Simulation summary

[HSEsol+SOC] tetragonal AuRh₂La₂(100) surface (P4/mbm, No. 127), 11.1 Å thick: theoretical VBM–CBM gap = 0.00 eV
[N12] triclinic Ag₂Au₄Pd₅ (P-1, No. 2): theoretical VBM–CBM gap = 0.00 eV
[DD-r2SCANH] monoclinic InAl₃Zn₂Si₂N₈ (C2, No. 5): theoretical VBM–CBM gap = 4.66 eV
[DFT (LDA)] AgCu2GaS4 (Pmn21), (010) surface, 12.7 Å film: theoretical VBM–CBM gap = 0.00 eV
[HSE12s] trigonal TiLi₂N₂(11-20) surface (P-3m1, No. 164), 7.6 Å thick: theoretical VBM–CBM gap = 2.21 eV
[DFT-HSE06] tetragonal NiCo₄PdCu₂ (P4/mmm, No. 123): theoretical VBM–CBM gap = 0.00 eV
[rVV10] orthorhombic SnHfS₄ (Pmc2₁, No. 26), free-standing 2D crystal, 2 monolayers: theoretical VBM–CBM gap = 0.28 eV
[HISS] orthorhombic CrMg₂SrN₄(010) surface (Pmn2₁, No. 31), 11.2 Å thick: theoretical VBM–CBM gap = 3.01 eV
[DFT-PBEsol] monoclinic RhTa(001) surface (P2/m, No. 10), 18.1 Å thick: theoretical VBM–CBM gap = 0.00 eV; vs observed: bulk RhTa (phase not stated): band gap 0 eV (a metal, no gap)
[DFT-HSE06] orthorhombic ZnSiO₃ (Ibam, No. 72) (remark: doubtful: the cells may differ in a second way, such as a distortion that only some of them made, so their differences needn't come from the stated change): theoretical VBM–CBM gap = 5.40 eV
[DFT-HSE06] triclinic CuLu₃O₆ (P-1, No. 2): theoretical VBM–CBM gap = 1.93 eV
[DFT-HSE06] trigonal Ni₂ZrLaGe₂ (P-3m1, No. 164): theoretical VBM–CBM gap = 0.00 eV
[DFT-HSE06] Cd3SSe2 (Cc), (010) surface, 12.7 Å film: theoretical VBM–CBM gap = 2.10 eV
[HISS+SOC] monoclinic IrAsTe(010) surface (P2₁/c, No. 14), 12.3 Å thick: theoretical VBM–CBM gap = 0.67 eV
[DFT-HSE06] tetragonal Zn₃Cd₂S₄Se(100) surface (I-4m2, No. 119), 3.9 Å thick: theoretical VBM–CBM gap = 3.28 eV
[DFT-HSE06] AgPd₂Ti₂, (100) thin film, around 15 Å in thickness, indices relative to the ordered structure's axes, outermost Pd exchanged for Au: theoretical VBM–CBM gap = 0.00 eV
[HSEsol] tetragonal Pd₅NbMg₄ (P4/mmm, No. 123): theoretical VBM–CBM gap = 0.00 eV
[DD-r2SCANH] triclinic Ti₃Br₂Cl₄ (P1, No. 1): theoretical VBM–CBM gap = 1.26 eV
[DFT-HSE06] monoclinic CaP₄ (P2₁/c, No. 14): theoretical VBM–CBM gap = 1.10 eV
[DFT-r2SCAN] hexagonal ZnHf₂C (P6₃/mmc, No. 194): theoretical VBM–CBM gap = 0.00 eV
[HISS+SOC] cubic PbRhZrLi(110) surface (F-43m, No. 216), 6.9 Å thick: theoretical VBM–CBM gap = 0.18 eV
[PBEsol+D3] orthorhombic Zn₄La (Cmcm, No. 63): theoretical VBM–CBM gap = 0.00 eV
[DFT-HSE06] trigonal PtCo₂Te₆(10-10) surface (P-31m, No. 162), 11.6 Å thick: theoretical VBM–CBM gap = 0.00 eV
[HISS] rhombohedral WNb₃(0001) surface (R-3m, No. 166), 3.7 Å thick: theoretical VBM–CBM gap = 0.00 eV